Eu2SeTe (P4/mmm) by DFT-PBE (remark: doubtful) → density of electronic states g(E) within roughly 0.2 eV on either side of the Fermi level 0.637 states/eV per atom, spin polarization P close to the Fermi level 82.63 %
Mg2InAl3O8 (magnesium indium aluminum oxide) (R-3m) by DFT-PBEsol → formation energy from the elements -2.77 eV per atom
intermetallic AuCuAl (P3m1), at 9 GPa by DFT-r2SCAN → average volume per atom 14.1 Å³ per atom
Si2GeN4 (P21/m), -1% uniaxial strain along [100] by DFT (LDA) → average volume per atom 10.9 Å³ per atom
GaAlN2 (P3m1), +3% biaxial strain in the (0001) plane by HSE06@PBE → calculated lowest direct band-gap energy E_dir 3.730 eV
Ti2MoWSi8 (titanium molybdenum tungsten silicide) (C222) by TPSS (remark: doubtful: it includes the strain energy of another functional's geometry) → formation energy from the elements -0.53 eV per atom
MnWSi2 (manganese tungsten silicide) (Amm2) by r2SCAN+rVV10 → density of electronic states g(E) within roughly 0.2 eV on either side of the Fermi level 0.562 states/eV per atom, Fermi-surface average of vF 2.791 10⁵ m/s
BiTeCl (bismuth tellurochloride), sheet, +1.6% uniaxial strain along a shortest lattice vector, other dimensions held by PBE+D3 → strain energy 1.512 meV atom⁻¹, σ2D (uniaxial, tensile positive) 0.498 N/m
La2RuScO6 (I4/m) by MACE-MPA-0 (machine-learned potential) (remark: without LO-TO splitting) → ω_max(Γ) 652 cm-1
intermetallic Pr2Cr3Fe12Sn2 (R-3m) by DFT-PBE → lattice parameter a 8.760 angstrom, cell parameter along the c axis 12.77 angstrom
HfZrCSe (R3m), -2.4% biaxial strain in the (0001) plane by SevenNet-0 (machine-learned potential) → strain energy 14.31 meV atom⁻¹, average in-plane stress (σxx + σyy)/2 (tensile > 0) -5.952 GPa
Pb2TiHfO6 (lead titanium hafnium oxide) (Amm2) by DFT-PBEsol → mean nearest-neighbour (NN) spacing 2.041 angstrom, lattice parameter a 4.018 angstrom, unit-cell parameter b 7.986 angstrom
SiGe (Cm), at 3 GPa by PET-MAD-S 1.6 (machine-learned potential) → average volume per atom 21.4 Å³ per atom
TaPV2O10 (Pm) by DFT-HSE06 → calculated lowest direct band-gap energy E_dir 2.802 eV
W2MoVS8 (Pmm2), -0.75% biaxial strain in the (010) plane by DFT (LDA) → average volume per atom 16.4 Å³ per atom
ScPb2PS6 (Fm-3m), at 8 GPa by MACE-MPA-0 (machine-learned potential) → average volume per atom 19.5 Å³ per atom
ZrOS (P213) by MACE-MPA-0 (machine-learned potential) → bulk modulus B 140 GPa
PbZnS2 (R-3m) by DFT-PBEsol → bulk modulus B 83 GPa
Ge5C3 (P-43m) by GFN1-xTB (tight binding) → bulk modulus B 121 GPa
MnPt2Al (Fm-3m) by DFT-PBE → net spin moment 1.05 μB/atom
MgFe2O4 (magnesium ferrite) (I41/amd), +1.6% biaxial strain in the (100) plane by DFT-PBEsol → calculated energy band gap 0.00 eV
Cd2As2O7 (C2/m), on the lattice of Mg2As2O7 by DFT-PBEsol → min. optical phonon freq. at Γ (imag. as negative) -162.1 cm-1, orientationally averaged electronic relative permittivity εr,∞ 3.891, static refractive index n(0) averaged over directions 1.972
Li2AgNbO4 (lithium silver niobium oxide) (P-6m2) by DFT-PBEsol → average volume per atom 12.7 Å³ per atom
SrFeCO2 (P4/mmm), spins alternating (001) planes by DFT-PBE → average volume per atom 11.8 Å³ per atom